r2SCAN run on zinc-blende AlAs (F-43m), +1.6% biaxial strain in the (110) plane, other dimensions held (remark: doubtful) finished: effective mass of electrons = 0.32 m_0; vs expt.: unstrained AlAs (F-43m): electron mass = 0.35 m_e (density-of-states, approximate)